First-principles data

Formula  Space group  System  Theory  Remark  Result
Ga2Si2O7  #12  (110) face, 9.7 Å thick film  HISS  -  electron affinity χ 3.8 eV
SrPdAuGa2  #67  neutral Pd antisite on the Ga site (4-fold site), calculated in a cell of 30 atoms  rev-vdW-DF2  -  density of states within about 0.4 eV of the Fermi energy 0.497 states/eV per atom
V3Al  #223  As dopant on an Al site, 1/8 substitution  DFT-HSE06  doubtful: the cells may be in different spin or electronic states, so their differences needn't come from the stated change  ΔE_sub -1.8 eV
Zn3Al2Si3N8  #6  C dopant on a N site (site 6 of 8), 1/16 substitution  DFT-r2SCAN  -  density of states within about 0.4 eV of the Fermi energy 0.076 states/eV per atom